Si-terminated C49-TiSi$_2$(021) slab (cell edges a < c < b) with adsorbed SiF$_2$; rev-vdW-DF2; shortest bond from adsorbate Si to surface Si: 2.38 Å; F-Si bond length within the adsorbate: 1.61 Å